NbCoPt$_{2}$ [I4/mmm] by r²SCAN (remark: the magnetic order is undecided) → magnetic moment 0.00 μB/atom
Co$_{3}$OCl$_{4}$ [I2$_{1}$2$_{1}$2$_{1}$] by r²SCAN+U → magnetic moment 0.00 μB/atom